BaSrNiPtPb6 (space group Amm2); DFT (LDA) (remark: doubtful: it includes the strain energy of another functional's geometry); energy relative to the composition-weighted average of BaSrPt2Pb6 and BaSrNi2Pb6 in their Amm2 forms: -0.048 meV/atom